Calculated properties

compound & space group & case & functional & remark & surface energy [J/m2] \\
\hline
InSnTe2 & R-3m & (21-34) surface & r2SCAN+rVV10 & - & 0.41 \\
Na$_2$CdSnS$_4$ (100) & I$\bar{4}$ & - & r2SCAN+rVV10 & - & 0.51 \\
Y8C3N & R-3m & (01-12) surface & r2SCAN & - & 1.00 \\
Dy2PbTe4 & P2/m, no. 10 & (001)-oriented surface & r2SCAN & - & 0.18 \\
LiMnTiO$_4$ (001) & C2/c & - & r2SCAN & may be polar & 0.92 \\
Sr$_2$MnTeO$_6$ (111) & P2$_1$/c & - & r2SCAN & - & 0.96 \\
Y3Zn4Si4 & Immm & (112) surface & r2SCAN & - & 1.20 \\
Ti3Mn & Fm-3m & (310) surface & r2SCAN & - & 1.97 \\